First-principles data

[RPBE//rev-vdW-DF2] AlCl2* dissociation to AlCl* + Cl* on the (110) face of Al-terminated D0₂₃ (ZrAl3-type) ZrAl3: E_a from the adsorbed reactant = 0.23 eV
[rev-vdW-DF2] the reaction MoCp(CO)(NO)* → MoCp(CO)* + NO* on Mo(321) (remark: this method missed its lab check): E_a from the adsorbed reactant = 0.48 eV
[r2SCAN+rVV10//rev-vdW-DF2] the reaction SiH2I* → SiHI* + H* on Co/Si-terminated CoSi2(110) (remark: the same calculation in rev-vdW-DF2 missed its lab check): E_a from the adsorbed reactant = 0.04 eV
[r2SCAN+rVV10//rev-vdW-DF2] reaction Hf(N(CH3)2)4(NH)* → Hf(HN(CH3)2)(N(CH3)2)3N* on Hf/N-terminated HfN(100) (remark: the same calculation in rev-vdW-DF2 missed its lab check): E_a from the adsorbed reactant = 1.60 eV
[RPBE//rev-vdW-DF2] reaction SiH3CH3* → SiH2CH3* + H* on Si-terminated C54-TiSi2(111) precovered with 3.9 (Cp) per nm², cell cross-section 1.82 nm^2 (remark: the layer has a lower arrangement that the search missed; the reactant is unbound in this method, so this means little): E_a from the adsorbed reactant = 1.81 eV
[RPBE//rev-vdW-DF2] the reaction SiH3CH3* → SiH2CH3* + H* on Si-terminated tetragonal MoSi2(112) precovered with 2.4 (CH3)3CN per nm², 1.65 nm² cell (remark: the reactant is unbound in this method, so this means little): E_a from the adsorbed reactant = 1.81 eV
[RPBE//rev-vdW-DF2] reaction AlH3(N(CH3)3)* → AlH3* + N(CH3)3* on Al-terminated θ-CuAl2(001) precovered with 3.3 (Cp) per nm², cell cross-section 1.83 nm^2 (remark: the surface itself rearranges; an adsorbed state may be short-lived; the barrier may be far too high, as the path may not begin at the reactant's lowest pose; the saddle has no imaginary mode on a rigid slab; the layer rearranges into a higher form than its reference, and a lower one may exist; the search may have missed a lower arrangement of the layer; the reactant is unbound in this method, so this means little): E_a from the adsorbed reactant = 1.33 eV
[rev-vdW-DF2] the reaction Al(CH3)Cl* → AlCl* + CH3* on Al-terminated Ni2Al3(10-11) (remark: this method missed its lab check; the barrier may be too low, as DFT didn't follow the whole path): E_a from the adsorbed reactant = 0.42 eV
[r2SCAN+rVV10//rev-vdW-DF2] Cl loss from adsorbed AlCl2 to give AlCl* and Cl* on the Al/Co termination of CoAl(110) after preadsorption of 5.5 P atoms nm⁻², cell cross-section 0.91 nm^2 (remark: the same calculation in rev-vdW-DF2 missed its lab check on clean surfaces' barriers; the energy of spin polarization is rev-vdW-DF2's; the program warned about an electronic state; the saddle has no imaginary mode on a rigid slab; the surface itself rearranges; the slab's lower magnetic state isn't used): E_a from the adsorbed reactant = 1.09 eV
[rev-vdW-DF2] reaction Al(N(CH3)2)3* → Al(N(CH3)2)2* + N(CH3)2* on Al/Ni-terminated NiAl(110) precovered with 3.7 PF3 per nm², cell cross-section 1.64 nm^2 (remark: this method missed its lab check on clean surfaces' barriers; the layer rearranges into a higher form than its reference, and a lower one may exist): E_a from the adsorbed reactant = 0.89 eV
[rev-vdW-DF2] reaction Ir(C2H4)2(Cp)* → Ir(C2H4)(Cp)* + C2H4* on Ir(111) precovered with 7.4 O per nm², cell cross-section 1.61 nm^2 (remark: this method missed its lab check on clean surfaces' barriers; the barrier may be far too high, as the path may not begin at the reactant's lowest pose; DFT didn't follow the whole path): E_a from the adsorbed reactant = 1.28 eV
[optB88-vdW//rev-vdW-DF2] elementary step CH3CH2CH* → CH3CH2C* + H* on the Si-terminated (210) surface of HfSi (cell with b < c < a) (remark: the same calculation in rev-vdW-DF2 missed its lab check): E_a from the adsorbed reactant = 1.10 eV
[RPBE//rev-vdW-DF2] surface step CH2NH2* → CH2* + NH2* on aluminum/copper-terminated η2-CuAl(001), cell axes b < c < a: E_a from the adsorbed reactant = 1.55 eV
[rev-vdW-DF2] dissociation of adsorbed SiH2I2 into SiHI2* and H* on Ni-terminated δ-Ni2Si(100) (lattice parameters b < a < c) bearing 13.4 Si atoms per nm², cell cross-section 1.05 nm^2 (remark: this method missed its lab check on clean surfaces' barriers; the surface itself rearranges): E_a from the adsorbed reactant = 0.40 eV, E_a of the reverse step, with the products adsorbed apart as the reference = 1.84 eV, apparent activation energy relative to the gas-phase reactant = -0.23 eV
[optB88-vdW//rev-vdW-DF2] CH2CHC* → CHCHC* + H* on Rh(100) (remark: the same calculation in rev-vdW-DF2 missed its lab check): E_a from the adsorbed reactant = 0.77 eV
[optB88-vdW//rev-vdW-DF2] the reaction Si2H6* → 2 SiH3* on Si-terminated NbSi2(10-12) precovered with 6.5 Br per nm², 1.53 nm² cell (remark: the same calculation in rev-vdW-DF2 missed its lab check on clean surfaces' barriers; the surface itself rearranges; an adsorbed state may be short-lived; the layer rearranges into a higher form than its reference, and a lower one may exist; only an estimate, as no saddle converged): E_a from the adsorbed reactant = 1.82 eV